PET-OMat-S (machine-learned potential) predicts that Ta2Mo2GeSi7 in Imm2 (remark: without LO-TO splitting) has a highest zone-center phonon of 375 cm-1.